Crystal & Case & Method & Remark & C_Q (e²qQ/h) of ¹⁷O [MHz] \\
\hline
underdense amorphous InGaZnO$_4$ of density 5.24 g/cm³ & O atom (bonded to 2 In, 1 Ga and 1 Zn; 2.58 Å from the defect) at interstitial H (charge -1; as H on metal; nearest metals In at 1.8 Å, In at 1.9 Å, Zn at 2.8 Å, Zn at 3.0 Å and Zn at 3.3 Å) & HSE06 on r2SCAN geometries & such values missed their lab check; a learned potential made the glass; usually not the lowest form at this charge; includes a lasting rearrangement of the glass & 1.43 \\